Calculated properties

r²SCAN run on Ho2SiO5 (P21/c), at 600 K finished: frequency below which heat is carried (50%) = 58 cm-1, frequency below which heat is carried (90%) = 382 cm-1
r²SCAN run on Ba₃B₆O₁₁(OH)₂ (Pc), 300 K finished: frequency below which heat is carried in 100 nm grains (50%) = 78 cm-1, frequency below which heat is carried in 100 nm grains (90%) = 625 cm-1
r2SCAN + spin-orbit coupling run on KAuF6 (R-3m), electrons finished: Seebeck coefficient at 300 K (doping 1e+18 per cm³) = -812 μV/K, Seebeck coefficient at 300 K (doping 1e+19 per cm³) = -613 μV/K, Seebeck coefficient at 300 K (doping 1e+20 per cm³) = -416 μV/K, Seebeck coefficient at 300 K (doping 1e+21 per cm³) = -221 μV/K
r²SCAN run on Y₂HfO₅ (Cmcm), 600 K finished: lattice thermal conductivity = 4.9 W/(m K), isotopically pure lattice thermal conductivity = 4.9 W/(m K), lattice thermal conductivity in 100 nm grains = 3.6 W/(m K), lattice thermal diffusivity = 2.0 mm²/s, isochoric heat capacity = 2.50 MJ/(m³ K), heat capacity weighted anharmonic linewidth percent of frequency = 3.9
r2SCAN+U run on Na3Ni(CO3)(PO4) (P21/m) finished: formation energy = -2.12 eV/atom
r²SCAN run on Cu₇Ag (Fm-3m), 300 K finished: frequency below which heat is carried (50%) = 88 cm-1, frequency below which heat is carried (90%) = 160 cm-1
r²SCAN run on BaCa2PtO5 (Immm) (remark: has imaginary modes; without LO-TO splitting) finished: highest zone-center phonon frequency = 691 cm-1
r2SCAN+U run on Ba₃FeRhO₆ (R-3c) finished: rms displacement along one axis at 0 K (Ba) = 0.035 Å, rms displacement along one axis at 0 K (Fe) = 0.040 Å, rms displacement along one axis at 0 K (Rh) = 0.030 Å, rms displacement along one axis at 0 K (O) = 0.058 Å